First-principles data

4H-SiC (P63mc) at a substitutional V doping level of 7.6×10²⁰/cm³ (1.56% of Si lattice sites), periodic neutral impurity centers of C1h symmetry, pseudo-cubic site with a first shell of 4 C, pristine r2SCAN lattice vectors, non-SOC calculation / TASK on r2SCAN geometries (remark: not checked against measurements; another form is close in energy, and other methods may prefer it) / calculated mean energy of the third-lowest majority-spin V d level in the gap (above the valence band edge): 2.95 eV / calculated bottom of the third-lowest majority-spin V d level in the gap (above the valence band edge): 2.73 eV / calculated top of the third-lowest majority-spin V d level in the gap (above the valence band edge): 3.28 eV / filling of the third-lowest majority-spin V d level in the gap: 0.0 % / share on V of the third-lowest majority-spin V d level in the gap: 58 %